DFT-r2SCAN gives a sheet of Mo₃Nb₂VS₁₂ (molybdenum niobium vanadium sulfide) an alloy formation energy referenced to the corresponding MoVS₄ and MoNbS₄ sheets of 2.359 meV atom⁻¹.